First-principles data

Crystal  Space group  System  Theory  Remark  Surface energy [J m-2]
Ga₃Tc(NO₂)₄(NO₃)₁₆  I-4  (101)-oriented surface  r2SCAN+rVV10  perhaps lowered by a distortion  0.2
HfSn  P2₁3  (201)-oriented surface  r2SCAN  -  1.2
RbCuTe2  P21/c  (21-2) surface  r2SCAN+rVV10  -  0.3
HfGe  Pnma  (211) surface  r2SCAN  -  1.5
ZrCoNi  Imma  (121) surface  r2SCAN  -  2.2
BaAl₅  P6/mmm  (11-21)-oriented surface  PBEsol  -  0.8
Cu₄MnTe₄  I-42m  (111)-oriented surface  r2SCAN+rVV10  -  0.5
Hf₃MnFe₈  P3m1  (10-12)-oriented surface  r2SCAN  -  2.5